Computed values

ordered Ba0.5Sr0.5Ag2Al (Amm2, #38), 1 + 1 superlattice
functional: PET-OMat-S (machine-learned potential)
G_Hill: 10.94 GPa
Young's modulus E in the Hill approximation: 29.76 GPa
maximum zone-centre phonon frequency ω_max of the modelled cell: 255.8 cm⁻¹
Poisson's ratio (Voigt–Reuss–Hill average): 0.360
longitudinal wave speed cL in a polycrystal: 2.946 km/s
shear sound speed (polycrystalline): 1.377 km/s

SrNiRuSiGe (P-4m2, #115), 2 + 2 superlattice
functional: SevenNet-0 (machine-learned potential)
G_Hill: 31.39 GPa
Young's modulus E in the Hill approximation: 81.77 GPa
Poisson's ratio (Voigt–Reuss–Hill average): 0.302
longitudinal wave speed cL in a polycrystal: 4.206 km/s
shear sound speed (polycrystalline): 2.238 km/s
Debye temperature ΘD from the average sound velocity: 281.8 K

Cu6InSn (P4/mmm, #123), 1 + 1 superlattice
functional: PET-OMAD-S (machine-learned potential)
G_Hill: 28.35 GPa
Young's modulus E in the Hill approximation: 78.74 GPa
Poisson's ratio (Voigt–Reuss–Hill average): 0.389
longitudinal wave speed cL in a polycrystal: 4.085 km/s
shear sound speed (polycrystalline): 1.745 km/s
Debye temperature ΘD from the average sound velocity: 245.3 K

AgNiIn2 (P-6m2)
functional: MACE-MPA-0 (machine-learned potential)
G_Hill: 7.89 GPa
Young's modulus E in the Hill approximation: 22.76 GPa
stiffness matrix element C11: 67.24 GPa
stiffness matrix element C12: 64.25 GPa
stiffness matrix element C13: 54.66 GPa
stiffness matrix element C33: 133.9 GPa

Cs2AuCuTeSe (C2/m, #12), 2 + 2 superlattice
functional: PET-OMat-S+D3(BJ) (machine-learned potential)
G_Hill: 5.56 GPa
Young's modulus E in the Hill approximation: 14.86 GPa
Poisson's ratio (Voigt–Reuss–Hill average): 0.335
longitudinal wave speed cL in a polycrystal: 2.085 km/s
shear sound speed (polycrystalline): 1.038 km/s
Debye temperature ΘD from the average sound velocity: 102.0 K

CdAs2 (I4_122, #98)
functional: GGA-PBEsol
G_Hill: 20.33 GPa
Young's modulus E in the Hill approximation: 53.03 GPa
stiffness matrix element C11: 50.88 GPa
stiffness matrix element C12: 38.74 GPa
stiffness matrix element C13: 37.00 GPa
stiffness matrix element C33: 91.16 GPa

CuPtCo2O4 (P2/c), 2 + 2 superlattice
functional: SevenNet-l3i5 (machine-learned potential)
G_Hill: 38.37 GPa
Young's modulus E in the Hill approximation: 101.8 GPa
Poisson's ratio (Voigt–Reuss–Hill average): 0.327
longitudinal wave speed cL in a polycrystal: 4.229 km/s
shear sound speed (polycrystalline): 2.145 km/s
Debye temperature ΘD from the average sound velocity: 322.2 K

Fe6RuIr (P-3m1, #164), 2 + 2 superlattice
functional: SevenNet-0 (machine-learned potential)
G_Hill: 39.20 GPa
Young's modulus E in the Hill approximation: 108.0 GPa
Poisson's ratio (Voigt–Reuss–Hill average): 0.377
longitudinal wave speed cL in a polycrystal: 4.272 km/s
shear sound speed (polycrystalline): 1.898 km/s
Debye temperature ΘD from the average sound velocity: 278.6 K